crystal & space group & case & method & remark & result \\
\hline
diamond-cubic Ge & Fd-3m & Co$_{Ge}$ defect, at the measured lattice, charge -1, spin 1, about C3v symmetry, nucleus: Ge with 4 Ge at 2.44 to 2.45 Å, 6.18 Å from the atom with the most spin, mean of 6 alike & r2SCAN on HSE06 geometries & sensitive to the k-mesh & integrated spin magnetization in the atom's Voronoi volume 0.014 electrons \\
GaN/SiO$_2$ heterostructure formed on the polar surfaces of GaN & - & N atom (bonded to 3 Ga at 1.93 to 1.98 Å and 1 Ge at 1.99 Å; bonded to the added Ge; 1.4 Å into the GaN from the interface at the Ga face (0001) of GaN) at a Ga dangling bond (backed by three N) with Ge in place of the Ga (charge 0; 0.4 Å into the GaN from the interface at the Ga face (0001) of GaN) in a stack & DFT-HSE06 & one small model of the interface & N IAO charge (ground state) -0.85 e \\